PBEsol+U+V gives Ca1 O8 V4 (space group C2/m, #12) (element: V) a mean U by linear response of 6.08 eV, a mean V to the ligands by linear response of 1.04 eV and a d share of the valence-band top by PBEsol+U+V of 42 %.
PBEsol+U+V predicts that Fe2TiO5 (space group Cmcm) (element: Fe) has a mean U by linear response of 6.25 eV, a mean V to the ligands by linear response of 1.15 eV and a d share of the valence-band top by PBEsol+U+V of 17 %.